Simulation summary

lacroixite (NaAlPO4F)
functional: r2SCAN+rVV10
B_0: 123 GPa